| Formula | Space group | System | Method | Result |
|---|---|---|---|---|
| zincblende GaSb | - | +3% strain along [111], no Poisson relaxation | GGA-PBEsol | strain energy per atom 7.533 meV per atom; applied uniaxial stress (σ > 0 for tension) 2.908 GPa |
| Cd3ZnS4 | P-43m | -0.5% biaxial strain in the (001) plane | Stillinger-Weber (force field) | strain energy per atom 0.403 meV per atom; average in-plane stress (σ$_{xx}$ + σ$_{yy}$)/2 (tensile > 0) -0.567 GPa |
| WTi$_{3}$Si$_{4}$ | Pmm2 | under uniaxial strain of -1.5% in the [001] direction | r²SCAN | strain energy per atom 1.403 meV per atom; applied uniaxial stress (σ > 0 for tension) -1.861 GPa |
| In$_{5}$P$_{3}$As$_{2}$ | R3m | +1.2% (0001) biaxial strain | GFN1-xTB (tight binding) | strain energy per atom 2.477 meV per atom; average in-plane stress (σ$_{xx}$ + σ$_{yy}$)/2 (tensile > 0) 1.219 GPa |